Calculated properties

Task: estimate the HSE06 result for the (0 1 0) surface of MnB<sub>4</sub> (manganese tetraboride) [Pnnm, orthorhombic] (16.0 Å thick layer).
Answer: electronic density of states near the Fermi level (within about 0.2 eV) 0.068 states/eV per atom and maximum spin magnetic moment on a single atom 2.167 μB

Q: What does r2SCAN+SOC give for ZrMgSb<sub>2</sub>(10-10) [P-3m1, trigonal] (3.5 Å thick layer)?
A: The electronic density of states near the Fermi level (within about 0.2 eV) is 0.470 states/eV per atom.

Q: What does PBEsol give for a (010) film of Ni2GaP (about 8 Å thick (on the ordered crystal's own axes), with Sb for the outermost P)?
A: The electronic density of states near the Fermi level (within about 0.2 eV) is 0.436 states/eV per atom.

Task: estimate the SCAN+rVV10 result for a film with its surfaces parallel to the (001) planes of Nb<sub>2</sub>Ta (≈10 Å thick, Nb → Ni substitution at the outermost Nb sites) (remark: doubtful: the cell isn't fully relaxed).
Answer: electronic density of states near the Fermi level (within about 0.2 eV) 1.117 states/eV per atom

Task: estimate the r2SCAN result for InV<sub>4</sub>C<sub>2</sub>Sb [P-6m2, hexagonal].
Answer: electronic density of states near the Fermi level (within about 0.2 eV) 0.687 states/eV per atom

Q: What does PBEsol give for PdRhBaSb<sub>2</sub>(1 0 0) [P4/nmm, tetragonal] (4.7 Å thick layer)?
A: The electronic density of states near the Fermi level (within about 0.2 eV) is 0.560 states/eV per atom.

Task: estimate the r2SCAN result for the (001) surface of Ni8ZnSi2 [Immm] (15.8 Å film).
Answer: electronic density of states near the Fermi level (within about 0.2 eV) 0.894 states/eV per atom

Q: What does PBEsol give for InNbZr<sub>2</sub>(1 1 0) [P4/mmm, tetragonal] (7.5 Å thick layer)?
A: The electronic density of states near the Fermi level (within about 0.2 eV) is 1.128 states/eV per atom.

Q: What does r2SCAN give for AlCuNiZr [P-6m2, hexagonal]?
A: The electronic density of states near the Fermi level (within about 0.2 eV) is 0.580 states/eV per atom.

Q: What does r2SCAN+rVV10 give for CuCo<sub>3</sub>(11-20) [R-3m, rhombohedral] (4.9 Å thick layer)?
A: The electronic density of states near the Fermi level (within about 0.2 eV) is 0.728 states/eV per atom and the maximum spin magnetic moment on a single atom is 2.093 μB.

Q: What does PBEsol give for MoTa<sub>5</sub>(0 1 0) [Cmmm, orthorhombic] (6.9 Å thick layer)?
A: The electronic density of states near the Fermi level (within about 0.2 eV) is 1.190 states/eV per atom.

Task: estimate the PBEsol result for the (100) surface of NaO3 [Imm2] (9.3 Å film) (remark: doubtful: the cells may differ in a second way, such as a distortion that only some of them made, so their differences needn't come from the stated change).
Answer: electronic density of states near the Fermi level (within about 0.2 eV) 0.446 states/eV per atom

Q: What does r2SCAN give for the (10-10) surface of Cr2Mn [P-3m1] (10.2 Å film)?
A: The electronic density of states near the Fermi level (within about 0.2 eV) is 1.181 states/eV per atom.

Q: What does HSE06 give for PdBaP(11-20) [P-6m2, hexagonal] (10.4 Å thick layer)?
A: The electronic density of states near the Fermi level (within about 0.2 eV) is 0.517 states/eV per atom.

Q: What does r2SCAN give for a film with its surfaces parallel to the (100) planes of Sc<sub>5</sub>SbSe<sub>5</sub> (≈12-Å-thick layer with the outermost Sc substituted by In, indices in the ordered crystal's lattice basis)?
A: The electronic density of states near the Fermi level (within about 0.2 eV) is 0.159 states/eV per atom.

Task: estimate the PBEsol result for Sc4HfAl2 [R-3m].
Answer: electronic density of states near the Fermi level (within about 0.2 eV) 1.128 states/eV per atom, modulus of rigidity (Hill average) 36.93 GPa, Young's modulus (Voigt–Reuss–Hill average) 94.61 GPa, elastic constant C<sub>11</sub> 134.9 GPa, elastic constant C<sub>12</sub> 68.47 GPa and elastic constant C<sub>13</sub> 30.14 GPa

Task: estimate the PBEsol result for Fe<sub>4</sub>ScSi<sub>2</sub>(0 0 1) [P4<sub>2</sub>/mnm, tetragonal] (5.6 Å thick layer).
Answer: electronic density of states near the Fermi level (within about 0.2 eV) 0.971 states/eV per atom, spin polarization P close to the Fermi level -20.67 % and maximum spin magnetic moment on a single atom 2.071 μB

Task: estimate the r2SCAN result for Co3Ni2 [R-3m].
Answer: electronic density of states near the Fermi level (within about 0.2 eV) 0.911 states/eV per atom, spin polarization P close to the Fermi level -71.08 % and maximum spin magnetic moment on a single atom 1.943 μB

Q: What does HSE06 give for a (100) film of PdPb2 (about 14 Å thick, with Ge for the outermost Pb) (remark: doubtful)?
A: The electronic density of states near the Fermi level (within about 0.2 eV) is 0.529 states/eV per atom.

Q: What does optB86b-vdW give for CuMo(1 1 0) [P4/mmm, tetragonal] (5.4 Å thick layer)?
A: The electronic density of states near the Fermi level (within about 0.2 eV) is 1.481 states/eV per atom.

Task: estimate the HISS result for Ni<sub>3</sub>GeSe<sub>4</sub>(1 0 0) [I-42m, tetragonal] (10.7 Å thick layer).
Answer: electronic density of states near the Fermi level (within about 0.2 eV) 0.372 states/eV per atom

Task: estimate the HISS result for AlZn<sub>4</sub>Au<sub>5</sub>(1 1 0) [P4/mmm, tetragonal] (8.9 Å thick layer).
Answer: electronic density of states near the Fermi level (within about 0.2 eV) 0.217 states/eV per atom

Q: What does r2SCAN+D3(BJ) give for Sn<sub>4</sub>AgRh<sub>2</sub>(10-11) [R-3m, rhombohedral] (3.6 Å thick layer)?
A: The electronic density of states near the Fermi level (within about 0.2 eV) is 0.690 states/eV per atom.

Q: What does PBEsol give for fluorite protactinium(IV) oxide?
A: The electronic density of states near the Fermi level (within about 0.2 eV) is 0.926 states/eV per atom and the mean Fermi speed is 1.960 10⁵ m/s.